Rb4RuO4 in C2/m, +2.25% shear strain between [100] and [010] by hybrid DFT (HSE06) → minimum optical phonon frequency ω_min at the Γ point (imaginary modes negative) 71.20 cm^-1
TaAl2 in Cmcm by hybrid DFT (HSE06) → calculated energy gap 0.00 eV